DFT results

monoclinic HfO<sub>2</sub> (space group P2<sub>1</sub>/c), complex formed by carbon at the oxygen position and lanthanum at the hafnium position, q = -1, 4-fold coordinated O site, host O–Hf bond lengths 2.14–2.25 Å by r2SCAN (remark: such values missed their lab check, which had only other elements; the frozen core may make Hf's shifts 10 to 20% too large) -> Hf 4f binding energy shift from the defect-free crystal in the initial-state approximation, for one atom 2.6 Å from the defect centre (lower value of 2 site types at this distance) -0.94 eV, Hf 4f BE shift vs. defect-free bulk in the initial-state approximation (single atom 2.6 Å from the defect centre, higher-valued of 2 environments at this distance) -0.84 eV, Hf 4f binding energy shift relative to defect-free bulk in the initial-state approximation (single atom 2.9 Å from the defect centre) -0.30 eV